With DFT-PBEsol, we obtain for Al2 C2 N3 V3 (space group R3m) a mean atomic volume of 8.6 Å^3/atom.

Calculations on ZrAuGa (space group P-6m2) with DFT-PBEsol yield a calculated bandgap energy of 0.00 eV.

Calculations on La2Ti2HfZrPt4 (space group C222) (on the lattice of La2Sc2HfZrPt4) with AM05 yield a DOS near EF (about ±0.2 eV) of 0.808 states/eV per atom.

With optB86b-vdW, we obtain for Cr1 Ir1 Te1 (space group Cmcm) (at 4 gigapascals) a DOS near EF (about ±0.2 eV) of 0.433 states/eV per atom.

Calculations on Zr2MnIr2CuAl2 (space group Fmm2) (+2.25% biaxial strain in the (100) plane, other dimensions held) with DFT (r2SCAN) yield a mean NN distance of 2.682 Å, a smallest first-neighbour distance of iridium of 2.688 Å and a longest Ir–neighbour distance in the first coordination sphere of 3.260 Å.

Calculations on Ba2Si3O8 (space group P21) (+1.5% biaxial strain in the (001) plane, other dimensions held) with TASK yield an effective mass of electrons of 0.51 m_e.

With DFT (r2SCAN), we obtain for As1 Np1 Te1 (space group P4/nmm) (+2% [001] uniaxial strain) a DOS near EF (about ±0.2 eV) of 1.374 states/eV per atom, a spin polarisation in the vicinity of the Fermi level of 89.44 % and a highest spin magnetic moment among all atomic sites of 3.621 Bohr magnetons.

Calculations on Au1 Co1 In1 Sb1 (space group P1̄) with DFT (r2SCAN) yield a mean atomic volume of 19.7 Å^3/atom.

Calculations on Pt2Sn3 (space group R-3c) with DFT (LDA) (remark: doubtful) yield a DOS near EF (about ±0.2 eV) of 0.369 states/eV per atom.

Calculations on Co6 Ge1 V1 (space group P4/mmm) ((001)-plane biaxial strain: -0.5%) with DFT-PBEsol yield a DOS near EF (about ±0.2 eV) of 1.207 states/eV per atom, a spin polarisation in the vicinity of the Fermi level of -51.03 %, a highest spin magnetic moment among all atomic sites of 1.451 Bohr magnetons, an elastic strain energy of 0.360 meV/atom and an average in-plane stress (σxx + σyy)/2 (tensile > 0) of -1.058 GPa.

Calculations on Al1 Mn1 (space group P4/mmm) (-1.5% [110] uniaxial strain) with OFR2 yield a DOS near EF (about ±0.2 eV) of 0.503 states/eV per atom, an average vF of 4.986 10⁵ m/s, a spin polarisation in the vicinity of the Fermi level of -35.80 %, a highest spin magnetic moment among all atomic sites of 2.466 Bohr magnetons, an elastic strain energy of -1.728 meV/atom and a σ (uniaxial, tension positive) of -2.368 GPa. In experiments on unstrained Al1 Mn1 (τ, P4/mmm), the ordered moment is 1.94 μB (for Mn).

With DFT (r2SCAN), we obtain for Ni1 O1 (space group P3m1) a mass density of 5.626 g/cc, a mean NN distance of 1.917 Å, a length of lattice vector a of 3.097 Å, a c-axis lattice parameter of 13.27 Å and an average Ni-site bond length (4 nearest neighbors) of 1.930 Å. In experiments on Ni1 O1 (Fm-3m), the density is 6.8 g/cm³ (crystallised).